Calculated properties

When PuZrF₇ in P2₁, No. 4 is calculated with DFT-r2SCAN, the size of the spin moment per plutonium atom with spin-orbit interaction included is 4.23 μB and the net spin moment μS from a spin-orbit calculation is 4.86 μB per formula unit.
When RbLiNp2Se4 in Cmcm is calculated with r2SCAN+rVV10, the size of the spin moment per neptunium atom with spin-orbit interaction included is 3.57 μB.
We ran r2SCAN+U+rVV10 on AgMn₅I₁₂ in C2/m, No. 12 and found that its size of the spin moment per manganese atom with spin-orbit interaction included is 4.61 μB and its net spin moment μS from a spin-orbit calculation is 24.06 μB per formula unit.
When KNa2PuBr6 in R3 is calculated with r2SCAN+U, the size of the spin moment per plutonium atom with spin-orbit interaction included is 4.65 μB and the net spin moment μS from a spin-orbit calculation is 4.86 μB per formula unit.
We ran r2SCAN+rVV10 on RbLiUTe₃ in P2₁/m, No. 11 and found that its size of the spin moment per uranium atom with spin-orbit interaction included is 2.05 μB.
When half-Heusler UNiSn is calculated with DFT-r2SCAN, the size of the spin moment per uranium atom with spin-orbit interaction included is 1.79 μB.
We ran DFT-r2SCAN on NiRh₂IrAl₄ in R3̄m, No. 166 and found that its size of the spin moment per nickel atom with spin-orbit interaction included is 0.51 μB, its size of the spin moment per rhodium atom with spin-orbit interaction included is 0.23 μB and its net spin moment μS from a spin-orbit calculation is 1.09 μB per formula unit.
We ran r2SCAN+rVV10 on LaYSb in P4/nmm and found that its size of the spin moment per lanthanum atom with spin-orbit interaction included is 0.16 μB, its size of the spin moment per yttrium atom with spin-orbit interaction included is 0.18 μB and its net spin moment μS from a spin-orbit calculation is 0.16 μB per formula unit.
We ran r2SCAN+U on Na₂LiNpI₆ in R3, No. 146 and found that its size of the spin moment per neptunium atom with spin-orbit interaction included is 3.74 μB and its net spin moment μS from a spin-orbit calculation is 3.89 μB per formula unit.
We ran DFT-r2SCAN on Co₃Ir in I4/mmm, No. 139 and found that its size of the spin moment per cobalt atom with spin-orbit interaction included is 2.08 μB, its size of the spin moment per iridium atom with spin-orbit interaction included is 0.86 μB and its net spin moment μS from a spin-orbit calculation is 6.82 μB per formula unit.
When TlAgCu₂F₈ in I422, No. 97 is calculated with r2SCAN+U, the size of the spin moment per copper atom with spin-orbit interaction included is 0.78 μB.
When Cu2NpI6 in C2/m is calculated with r2SCAN+rVV10, the size of the spin moment per copper atom with spin-orbit interaction included is 0.10 μB, the size of the spin moment per neptunium atom with spin-orbit interaction included is 3.51 μB and the net spin moment μS from a spin-orbit calculation is 3.21 μB per formula unit.
We ran DFT-r2SCAN on MnPd12Sn3 in P4/mmm and found that its size of the spin moment per manganese atom with spin-orbit interaction included is 4.21 μB and its net spin moment μS from a spin-orbit calculation is 4.80 μB per formula unit.
We ran DFT-r2SCAN on YHfIrO₆ in P3̄1c, No. 163 and found that its size of the spin moment per iridium atom with spin-orbit interaction included is 0.72 μB and its size of the spin moment per oxygen atom with spin-orbit interaction included is 0.10 μB.
We ran r2SCAN+U on InCrTaO₆ in P4₂nm, No. 102 and found that its size of the spin moment per chromium atom with spin-orbit interaction included is 1.78 μB and its net spin moment μS from a spin-orbit calculation is 2.00 μB per formula unit.
We ran DFT-r2SCAN on TiTa₂Te₄ in C2/m, No. 12 and found that its size of the spin moment per titanium atom with spin-orbit interaction included is 1.22 μB.
When Ti₆MnIr₅ in Cmmm, No. 65 is calculated with DFT-r2SCAN, the size of the spin moment per manganese atom with spin-orbit interaction included is 0.98 μB.
When Ba₄CuIr₂O₉ in P1, No. 1 is calculated with r2SCAN+U, the size of the spin moment per copper atom with spin-orbit interaction included is 0.61 μB and the net spin moment μS from a spin-orbit calculation is 1.01 μB per formula unit.
When Hf4CoCu in P4/mmm is calculated with DFT-r2SCAN, the size of the spin moment per cobalt atom with spin-orbit interaction included is 1.45 μB and the net spin moment μS from a spin-orbit calculation is 1.14 μB per formula unit.
We ran DFT-r2SCAN on UCm2N4 in Pbam and found that its Cm spin moment magnitude (with SOC) is 6.14 μB.
When BaMnPuSe₄ in P2₁/m, No. 11 is calculated with r2SCAN+rVV10, the size of the spin moment per manganese atom with spin-orbit interaction included is 3.89 μB and the size of the spin moment per plutonium atom with spin-orbit interaction included is 4.64 μB.
When Rb₂PaPo₃ in C2/m, No. 12 is calculated with r2SCAN+rVV10, the size of the spin moment per protactinium atom with spin-orbit interaction included is 1.04 μB.
When PuAm₆O₁₂ in R3̄, No. 148 is calculated with DFT-r2SCAN, the size of the spin moment per plutonium atom with spin-orbit interaction included is 3.06 μB, the size of the spin moment per americium atom with spin-orbit interaction included is 5.00 μB and the net spin moment μS from a spin-orbit calculation is 36.85 μB per formula unit.
When KCoI3 in P63/mmc is calculated with r2SCAN+U+rVV10, the size of the spin moment per cobalt atom with spin-orbit interaction included is 2.61 μB.